Simulation summary

According to r2SCAN, an ordered alloy with Se substituting for 1 of 16 Si atoms in silicon (Si) (space group No. 227) (neutral Si15Se cell of symmetry R3m, in tension along [111], other stresses relaxed) (remark: the cell distorts with no load, and only one orientation of that was followed; a metastable form, as the cell has a lower one with no load) has a length of the most stretched Si–Si bond at 12.5% tensile strain of 2.635 Å, a length of the most stretched Si–Si bond at 15% tensile strain of 2.724 Å, a length of the most stretched Si–Si bond at 16.3% tensile strain of 2.792 Å, a length of the most stretched Si–Si bond at 17.5% tensile strain of 2.863 Å, a length of the most stretched Si–Si bond at 18.1% tensile strain of 2.914 Å and a length of the most stretched Si–Si bond at 18.8% tensile strain of 2.973 Å.
According to PBEsol ΔSCF on r2SCAN+rVV10 geometries, a C atom (bonded to 3 H and N; one of 8 alike) of intact adsorbed Hf(NMe2)4 on (2×2)-O_hcp/Ru(0001) at θ_O = 0.25 (coverage 0.99 per nm²) (remark: not checked against measurements) has a core-level C 1s binding-energy shift (relative to C bonded to 3 H and N in gaseous Hf(NMe2)4, a mean over 8 such atoms, after adding the adsorbate-free surface's work function) of -0.67 eV.
At the r2SCAN+rVV10 level, the reaction N2H4(g) → N2H3* + H* (dissociative adsorption; N2H3 goes to the In rest atom and H to the In adatom) at an adatom and the nearest rest atom (bare In and bare In) on In-adatom-stabilized clean InN(0001)-(2×2) surface (1.30 nm² cell) (remark: its electronic state is in doubt) shows a new N-In bond length in the product of 2.14 Å and a new H-In bond length in the product of 2.11 Å.
According to optB88-vdW on rev-vdW-DF2 geometries, an ordered monolayer of the thiol C18H38S (R-SH → RS* + ½ H2, R = octadecyl) on uncoated NiAl(110) substrate (4.33 molecules per nm², 1 per cell) (remark: not checked against measurements; noisy by about 0.05 eV) has a bare-substrate work function of 4.92 eV.
At the ωB97M-V/SMD//B3LYP-D4 with 12 explicit outer waters level, the aqueous equilibrium [Co(C6H5N3)(H2O)5]²⁺ + C6H5N3 ⇌ [Co(C6H5N3)2(H2O)4]²⁺ + H2O (ligand, in any protonation state: benzotriazole) (remark: this method missed its lab check; the method's mean absolute error on like measurements is 2.5 log units) shows a common logarithm of the equilibrium binding constant at 25 °C of 4.0 and a standard Gibbs free energy change for the reaction at 25 °C of -22.9 kJ mol⁻¹.
According to r2SCAN, an O atom (neighbours Ga at 1.85 Å (which has 4 O), Zn at 1.87 Å (4 O), Zn at 1.95 Å (4 O); 3.83 Å from the defect) at an O vacancy with one H 4.1 Å away (charge -1; as H on metal; the missing O was bonded to 2 Ga and 1 Zn; the metals nearest to the vacant site are Zn at 1.3 Å, Ga at 1.4 Å, Ga at 2.5 Å, Ga at 3.3 Å and Ga at 3.7 Å) in a-GaZnO (Ga:Zn = 2:1) (remark: such values missed their lab check; a learned potential made the glass; metals trap two of the electrons; includes a lasting rearrangement of the glass) has a nuclear quadrupole coupling constant C_Q of ¹⁷O of 4.85 MHz and an asymmetry parameter η of the electric field gradient tensor of 0.18.
At the HISS level, the O-site Cl dopant in amorphous InGaZnO (In/Ga/Zn = 1/4/1) (Fermi level at the conduction band minimum, against ½Cl2 and ½O2) (remark: a learned potential made the glass; not checked against measurements; some of its traps are shallow in r2SCAN, and may ionise in a larger cell) shows a standard deviation of the formation energy over sites, charge state -1 of 0.20 eV.
At the rev-vdW-DF2 level, SiHBr$_{2}$(ads) on Mo$_{5}$Si$_{3}$(110) with Si termination shows a net adsorbate charge (Bader partitioning of the electron density) of -0.36 e, a ΔΦ upon adsorption (1 adsorbate per 1.01 nm²) of 0.34 eV and a highest harmonic vibrational frequency of the adsorbate of 1494 cm⁻¹.